Computed values

At the r²SCAN+rVV10 level, In$_4$S$_4$Se$_4$Ti in R3m shows a shear elastic modulus of 25 GPa and an elastic modulus (E) of 66 GPa.

At the DFT (r2SCAN) level, BiTi$_2$Zn in I4/mmm shows a shear elastic modulus of 17 GPa and an elastic modulus (E) of 46 GPa.

At the DFT (r2SCAN) level, LiSr3AlSb2Se2 in P2/m shows a shear elastic modulus of 29 GPa and an elastic modulus (E) of 70 GPa.

At the DFT (r2SCAN) level, Al$_2$HfO$_5$ in P2/m shows a shear elastic modulus of 88 GPa and an elastic modulus (E) of 228 GPa.